Calculated properties

Calculations on Ca incorporated on the Zr sublattice in monoclinic zirconia [P21/c] (spin magnetic moments of 0 and 1 μB in charge states 0 and -1, respectively) with DD-r2SCAN (remark: one charge is never the lowest (negative U); such values missed their lab check) yield an energy released on relaxing charge state -1 from the equilibrium geometry of charge state 0 to its own of 4.05 eV. With RPBE on rescaled rev-vdW-DF2 geometries, we obtain for the As_Cu defect 3.5 Å beneath the Al-terminated (001) surface of θ-CuAl2 (remark: the same calculation in rev-vdW-DF2 missed its lab check on pure metals) an energy change on replacing one copper atom with arsenic drawn from gaseous AsH3 less 3/2 H2, the removed atom going to solid copper of 1.01 eV. Calculations on Al(CH3)2* + MoCl4* → Al(CH3)2Cl* + MoCl3* on Mo(110) with rev-vdW-DF2 (remark: this method missed its lab check; close to its periodic image, so may depend on the cell's size; only an estimate, as no saddle converged; the top lies below the separated reactants or products) yield an activation barrier from reactants adsorbed at infinite separation of 0.12 eV. Calculations on an O atom (bonded to 2 In and 1 Ga; 3.97 Å from the defect) at interstitial H (charge -1; as a hydroxyl; nearest metals Zn at 2.4 Å, In at 2.7 Å, Ga at 3.0 Å, Zn at 3.4 Å and Zn at 4.0 Å) in InGaZnO4 (amorphous, low density, 4.75 g/cm³) with DFT (r2SCAN) (remark: such values missed their lab check; a learned potential made the glass; metals trap two of the electrons, and in HSE06 such forms are almost never as stable as charge +1; includes a lasting rearrangement of the glass) yield a ¹⁷O NMR quadrupolar coupling parameter C_Q of 3.89 MHz and an asymmetry parameter η of the electric field gradient tensor of 0.35. With DFT (LDA), we obtain for Ce-doped m-Hf0.5Zr0.5O2 (P21/c), 6.25 cat% Ce (on a (001) polar-phase template at +2% epitaxial strain, in its own energetically favored orientation, one Hf15Zr15Ce2O64 quasirandom configuration) (remark: not checked against measurements) a total energy relative to the ferroelectric orthorhombic (Pca2_1) film of -61.7 meV per formula unit. With PBE0-D3(BJ), we obtain for the gas-phase reaction [GaCl2(NEt2)]2 → 2 GaCl2(NEt2) (remark: not checked against measurements) a heat of dissociation at 298 K of 236.8 kJ/mol and a reaction entropy change at 298 K, 1 bar of 244 J/(mol K). Calculations on the B step edge (close-packed, triangular microfacet) on the (111) face of Cu (copper) [Fm-3m] (unreconstructed, monatomic height) with RPBE on rescaled PBEsol geometries (remark: the same calculation in r2SCAN+rVV10 missed its lab check) yield an isolated-step energy per unit length (extrapolated from terrace widths of 5.1 to 13.8 Å) of 83.3 meV/Å. With transition-state theory on r2SCAN+rVV10, we obtain for the reaction NH3(g) → NH2* + H* (dissociative adsorption; NH2 goes to the Ga atom and H to the N atom) at two bonded surface atoms (bare Ga and bare N) on clean GaN(10-10) with one Al atom substituted at the nearest same-type surface site not bonded to the reaction site (1.32 nm² surface cell) (remark: this method missed its lab check on barriers; a higher saddle may lie on the way; the adsorbed state is at another site) a log10 k (s⁻¹) for barrier crossing from the adsorbed state, 700 °C of 7.6, a log10 k (s⁻¹) for barrier crossing from the adsorbed state, 900 °C of 8.6 and a log10 k (s⁻¹) for barrier crossing from the adsorbed state, 1100 °C of 9.3.